According to DFT (r2SCAN), Pca2_1 ZrO₂ with 12.5 cat.% La filling consecutive cation layers one by one along the a axis and compensating V_O on 3.12% of O sites (stress-free, Zr28La4O62 cell) (remark: not checked against measurements; a more distorted form of the stress-free polar phase is lower) has a tr(ε∞)/3 of 4.93.
At the DFT (r2SCAN) level, polar orthorhombic ZrO₂ (space group Pca2_1) with 6.25% of the cations replaced by Sc and 6.25% by V (stress-free, one quasi-random Zr28Sc2V2O64 cell) (remark: not checked against measurements) shows a tr(ε∞)/3 of 5.16.
According to DFT (r2SCAN), tetragonal (P42/nmc) Hf0.5Zr0.5O2 with Sc on 3.12% of the cation sites and P on 3.12% of the cation sites (stress-free, one quasi-random Hf15Zr15ScPO64 cell) (remark: not checked against measurements) has a tr(ε∞)/3 of 4.83.
According to DFT (LDA), t-phase HfO₂ (space group P42/nmc) with 12.5 cation% Ce (clamped to the polar phase's (111) plane at +2% biaxial strain, in its own lowest orientation, one quasi-random Hf28Ce4O64 cell) (remark: not checked against measurements; the tetragonal cell is distorted, and is tetragonal only on average) has a tr(ε∞)/3 of 5.54.